La6Ni4O13 in Amm2, no. 38 by r2SCAN+U -> V/N 13.5 A^3/atom
Mg2ZrBr6 in P3m1, no. 156 by rev-vdW-DF2 (remark: the crystal is unstable) -> energy of decomposition with release of solid Br 1.76 eV per Br atom
AgF3 in R-3c by r2SCAN -> V/N 15.2 A^3/atom
half-Heusler HfPtGe by r2SCAN -> ΔE_f -1.07 eV per atom
Sr2ScO3Cl in P4/nmm, no. 129 by r2SCAN -> theoretical E_g 4.61 eV
Na2Ga4O7 in P-3, no. 147 by r2SCAN -> volumetric mass density 4.82 g/cm3, energy above the convex hull of competing phases 51 meV per atom, cohesive energy 4.56 eV per atom
VCoSi in Pnma, no. 62 by PBE -> magnetization M 0.00 μ_B/atom
La2OsI2 in P-3m1, no. 164 by r2SCAN+rVV10 -> magnetization M 0.00 μ_B/atom
CaBiCl2 in R-3m by r2SCAN+rVV10 -> ΔE_f -2.04 eV per atom
BaLa2O4 in I-42d by HSE06 -> theoretical E_g 4.93 eV
Sn5GeAs4 in P3m1, no. 156 by r2SCAN -> volumetric mass density 5.42 g/cm3, cohesive energy 3.19 eV per atom, density of states at the Fermi energy 0.01 per eV per atom
V4CN3 in Pm-3m, no. 221 by r2SCAN -> ΔE_f -1.04 eV per atom
manganese(II) bromide in P2/m, no. 10 by r2SCAN+rVV10 -> ΔE_f -1.19 eV per atom; vs expt.: MnBr2 (hexagonal, P-3m1): formation enthalpy = -384.9 kJ/mol, or -1.33 eV/atom (298 K)
Fe4Se3Br2 in P4, no. 75 by r2SCAN+rVV10 -> volumetric mass density 4.88 g/cm3, energy above the convex hull of competing phases 93 meV per atom, cohesive energy 3.81 eV per atom
CsYNb2O7 in Amm2, no. 38 by r2SCAN -> magnetization M 0.00 μ_B/atom
TeS2 in C2 by DD-r2SCANH with spin-orbit coupling -> theoretical E_g 1.78 eV
AgMoF6 in P42/mcm by r2SCAN+U -> V/N 14.3 A^3/atom
VCr4ReAs2 in P-4m2, no. 115 by PBE -> ΔE_f -0.04 eV per atom
LaTcO3 in Pnma, no. 62 by r2SCAN -> V/N 12.8 A^3/atom
EuIrGe2 in Cmcm, no. 63 by r2SCAN -> bulk modulus B_0 100 GPa
KCr3S5 in C2/m, no. 12 by r2SCAN (remark: the magnetic order is undecided) -> highest magnetic moment on any atom 2.79 μB, magnetization 0.40 T, energy change from FM to the most stable non-FM ordering -30 meV per magnetic atom
Pb2AuReO6 in P-1, no. 2, species: O2, start: crystal by r2SCAN (remark: the crystal is unstable) -> reaction energy for O2 evolution 0.42 eV per molecule
K3SrTlSn3 in Cc, no. 9 by r2SCAN -> volumetric mass density 4.22 g/cm3, energy above the convex hull of competing phases 52 meV per atom, cohesive energy 2.41 eV per atom
Nb3N2 in R-3c by r2SCAN -> volumetric mass density 8.20 g/cm3, energy above the convex hull of competing phases 34 meV per atom, cohesive energy 6.91 eV per atom, density of states at the Fermi energy 0.51 per eV per atom
fluorite-type PtGa2 in Fm-3m by PBE -> volumetric mass density 10.24 g/cm3, energy above the convex hull of competing phases -24 meV per atom, cohesive energy 4.17 eV per atom, density of states at the Fermi energy 0.42 per eV per atom
VPtSi in Pnma, no. 62 by r2SCAN -> shear modulus μ 102 GPa, Young's modulus of elasticity 257 GPa
Rh2Ge3S3 in R-3, no. 148 by r2SCAN -> magnetization M 0.00 μ_B/atom
K7Au2O3I3 in Amm2 by r2SCAN -> ΔE_f -1.34 eV per atom
RbAlGe2O6 in P-31m, no. 162 by HSE06 -> theoretical direct gap E_g^dir 6.40 eV
Hf2IrGe in P21/m, no. 11 by PBE -> theoretical E_g 0.00 eV
MgAs2O6 in P-31m, no. 162 by PBE -> magnetization M 0.00 μ_B/atom
pyrite-type silicon diphosphide by r2SCAN -> shear modulus μ 89 GPa, Young's modulus of elasticity 214 GPa